DFT results

K2MoO3(TeO3) (R3m) by DFT-r2SCAN -> net spin moment 0.00 μ_B/atom
Pd-Bi compound PdBi (Cmcm) by DFT-r2SCAN -> net spin moment 0.00 μ_B/atom
lead platinum selenide Pb3Pt7Se12 (Cm) by DFT-HSE06 -> net spin moment 0.00 μ_B/atom
Mg-Au-Ga compound Mg2AuGa3 (Cmcm) by DFT-r2SCAN -> net spin moment 0.00 μ_B/atom
NiPtAl2 (Fm-3m) by DFT-r2SCAN -> net spin moment 0.00 μ_B/atom
calcium lead titanium oxide CaPbTi2O6 (Amm2) by DFT-r2SCAN -> net spin moment 0.00 μ_B/atom
Be3AsP (Cc) by r²SCAN+rVV10 -> net spin moment 0.00 μ_B/atom
CaRhSi2P (I4mm) by DFT-r2SCAN -> net spin moment 0.00 μ_B/atom